gaseous BBr3(thf), name: tribromo(tetrahydrofuran)boron
functional: binary-encounter-Bethe (BEB) theory on G0W0 levels//ωB97X-D3(BJ)
remark: not checked against measurements
electron-impact ionization rate coefficient (Maxwellian electrons, kT = 2 eV): 9.7e-16 m³/s
electron-impact ionization rate coefficient (Maxwellian electrons, kT = 3 eV): 7.3e-15 m³/s
electron-impact ionization rate coefficient (Maxwellian electrons, kT = 5 eV): 4.4e-14 m³/s
electron-impact ionization rate coefficient (Maxwellian electrons, kT = 10 eV): 2.1e-13 m³/s

gaseous Zr(tBu)Cl3, name: (tert-butyl)trichlorozirconium
functional: binary-encounter-Bethe (BEB) theory on G0W0 levels//ωB97X-D3(BJ)
remark: not checked against measurements
electron-impact ionization rate coefficient (Maxwellian electrons, kT = 2 eV): 5.3e-16 m³/s
electron-impact ionization rate coefficient (Maxwellian electrons, kT = 3 eV): 4.9e-15 m³/s
electron-impact ionization rate coefficient (Maxwellian electrons, kT = 5 eV): 3.4e-14 m³/s
electron-impact ionization rate coefficient (Maxwellian electrons, kT = 10 eV): 1.8e-13 m³/s

gaseous LaCl3(OH2), name: aquatrichlorolanthanum
functional: binary-encounter-Bethe (BEB) theory on G0W0 levels//ωB97X-D3(BJ)
remark: not checked against measurements
electron-impact ionization rate coefficient (Maxwellian electrons, kT = 2 eV): 4.8e-16 m³/s
electron-impact ionization rate coefficient (Maxwellian electrons, kT = 3 eV): 4.3e-15 m³/s
electron-impact ionization rate coefficient (Maxwellian electrons, kT = 5 eV): 2.8e-14 m³/s
electron-impact ionization rate coefficient (Maxwellian electrons, kT = 10 eV): 1.4e-13 m³/s

gaseous FeBr2(CO)4, name: dibromotetracarbonyliron
functional: binary-encounter-Bethe (BEB) theory on G0W0 levels//ωB97X-D3(BJ)
remark: not checked against measurements
electron-impact ionization rate coefficient (Maxwellian electrons, kT = 2 eV): 7.5e-16 m³/s
electron-impact ionization rate coefficient (Maxwellian electrons, kT = 3 eV): 5.4e-15 m³/s
electron-impact ionization rate coefficient (Maxwellian electrons, kT = 5 eV): 3.2e-14 m³/s
electron-impact ionization rate coefficient (Maxwellian electrons, kT = 10 eV): 1.6e-13 m³/s

gaseous SiHBrI, name: bromoiodosilyl radical
functional: binary-encounter-Bethe (BEB) theory on G0W0 levels//ωB97X-D3(BJ)
remark: not checked against measurements
electron-impact ionization rate coefficient (Maxwellian electrons, kT = 2 eV): 6.4e-16 m³/s
electron-impact ionization rate coefficient (Maxwellian electrons, kT = 3 eV): 4.7e-15 m³/s
electron-impact ionization rate coefficient (Maxwellian electrons, kT = 5 eV): 2.7e-14 m³/s
electron-impact ionization rate coefficient (Maxwellian electrons, kT = 10 eV): 1.2e-13 m³/s

gaseous MoCl3(NEtMe), name: trichloro(ethylmethylamido)molybdenum
functional: binary-encounter-Bethe (BEB) theory on G0W0 levels//ωB97X-D3(BJ)
remark: not checked against measurements
electron-impact ionization rate coefficient (Maxwellian electrons, kT = 2 eV): 7.4e-16 m³/s
electron-impact ionization rate coefficient (Maxwellian electrons, kT = 3 eV): 5.9e-15 m³/s
electron-impact ionization rate coefficient (Maxwellian electrons, kT = 5 eV): 3.8e-14 m³/s
electron-impact ionization rate coefficient (Maxwellian electrons, kT = 10 eV): 1.9e-13 m³/s

gaseous TaMeCl4, name: tetrachloro(methyl)tantalum
functional: binary-encounter-Bethe (BEB) theory on G0W0 levels//ωB97X-D3(BJ)
remark: not checked against measurements
electron-impact ionization rate coefficient (Maxwellian electrons, kT = 2 eV): 3.7e-16 m³/s
electron-impact ionization rate coefficient (Maxwellian electrons, kT = 3 eV): 3.7e-15 m³/s
electron-impact ionization rate coefficient (Maxwellian electrons, kT = 5 eV): 2.7e-14 m³/s
electron-impact ionization rate coefficient (Maxwellian electrons, kT = 10 eV): 1.5e-13 m³/s

gaseous Pt(CO)3(NMe3), name: tricarbonyl(trimethylamine)platinum
functional: binary-encounter-Bethe (BEB) theory on Hartree-Fock orbitals with an ωB97M-V threshold
remark: not checked against measurements
electron-impact ionization rate coefficient (Maxwellian electrons, kT = 2 eV): 6.7e-16 m³/s
electron-impact ionization rate coefficient (Maxwellian electrons, kT = 3 eV): 4.5e-15 m³/s
electron-impact ionization rate coefficient (Maxwellian electrons, kT = 5 eV): 2.7e-14 m³/s
electron-impact ionization rate coefficient (Maxwellian electrons, kT = 10 eV): 1.5e-13 m³/s

gaseous SeCl(NEt2), name: chloro(diethylamido)selenium
functional: binary-encounter-Bethe (BEB) theory on G0W0 levels//ωB97X-D3(BJ)
remark: not checked against measurements
electron-impact ionization rate coefficient (Maxwellian electrons, kT = 2 eV): 7.1e-16 m³/s
electron-impact ionization rate coefficient (Maxwellian electrons, kT = 3 eV): 5.2e-15 m³/s
electron-impact ionization rate coefficient (Maxwellian electrons, kT = 5 eV): 3.2e-14 m³/s
electron-impact ionization rate coefficient (Maxwellian electrons, kT = 10 eV): 1.6e-13 m³/s

gaseous InBr3(SMe2), name: tribromo(dimethyl sulfide)indium
functional: binary-encounter-Bethe (BEB) theory on G0W0 levels//ωB97X-D3(BJ)
remark: not checked against measurements
electron-impact ionization rate coefficient (Maxwellian electrons, kT = 2 eV): 8.9e-16 m³/s
electron-impact ionization rate coefficient (Maxwellian electrons, kT = 3 eV): 7.1e-15 m³/s
electron-impact ionization rate coefficient (Maxwellian electrons, kT = 5 eV): 4.4e-14 m³/s
electron-impact ionization rate coefficient (Maxwellian electrons, kT = 10 eV): 2.1e-13 m³/s

gaseous RuMe, name: methylruthenium
functional: binary-encounter-Bethe (BEB) theory on Hartree-Fock orbitals with an ωB97M-V threshold
remark: not checked against measurements
electron-impact ionization rate coefficient (Maxwellian electrons, kT = 2 eV): 9e-16 m³/s
electron-impact ionization rate coefficient (Maxwellian electrons, kT = 3 eV): 4.8e-15 m³/s
electron-impact ionization rate coefficient (Maxwellian electrons, kT = 5 eV): 2.2e-14 m³/s

gaseous Si3H8, name: trisilane
functional: binary-encounter-Bethe (BEB) theory on G0W0 levels//ωB97X-D3(BJ)
remark: not checked against measurements
electron-impact ionization rate coefficient (Maxwellian electrons, kT = 2 eV): 3.7e-16 m³/s
electron-impact ionization rate coefficient (Maxwellian electrons, kT = 3 eV): 3.3e-15 m³/s
electron-impact ionization rate coefficient (Maxwellian electrons, kT = 5 eV): 2.2e-14 m³/s
electron-impact ionization rate coefficient (Maxwellian electrons, kT = 10 eV): 1.1e-13 m³/s